crystal & symmetry & method & result & measured \\
\hline
Ag1 Cd1 Sr1 & Imm2 & DFT (r2SCAN) & ρ_calc 6.24 g cm⁻³; energy above the convex hull of competing phases 10 meV/atom; E_coh per atom 2.24 eV/atom; density of states at the Fermi level 0.57 per eV per atom & - \\
Os2 P2 Rb1 & I4/mmm & DFT (r2SCAN) & ρ_calc 8.19 g cm⁻³; energy above the convex hull of competing phases -17 meV/atom; E_coh per atom 5.21 eV/atom; density of states at the Fermi level 0.44 per eV per atom & - \\
Ru2 Si1 V2 W1 & P-3m1 & DFT (r2SCAN) & ρ_calc 10.71 g cm⁻³; E_coh per atom 6.23 eV/atom; density of states at the Fermi level 0.215 per eV per atom & - \\
rock-salt LaS & Fm-3m & DFT (r2SCAN) & ρ_calc 5.56 g cm⁻³; energy above the convex hull of competing phases -132 meV/atom; E_coh per atom 5.88 eV/atom; density of states at the Fermi level 0.59 per eV per atom & density 5.61 g/cm³ (x-ray), cohesive energy 281 kcal/mol (298 K) \\
As1 Bi1 O3 & Cc & r2SCAN+rVV10 & ρ_calc 6.89 g cm⁻³; energy above the convex hull of competing phases 47 meV/atom; E_coh per atom 4.18 eV/atom & - \\
Na2LiBiSb2 & P4/mmm & DFT (r2SCAN) & ρ_calc 5.56 g cm⁻³; energy above the convex hull of competing phases 57 meV/atom; E_coh per atom 2.26 eV/atom; density of states at the Fermi level 0.30 per eV per atom & - \\
Mg2 Y1 & Fd-3m & DFT (r2SCAN) & ρ_calc 2.93 g cm⁻³; energy above the convex hull of competing phases -7 meV/atom; E_coh per atom 2.62 eV/atom; density of states at the Fermi level 0.96 per eV per atom & - \\
Co1 Ge1 H1 Zr1 & P4/nmm & DFT (r2SCAN) & ρ_calc 7.74 g cm⁻³; energy above the convex hull of competing phases -19 meV/atom; E_coh per atom 4.71 eV/atom; density of states at the Fermi level 0.38 per eV per atom & - \\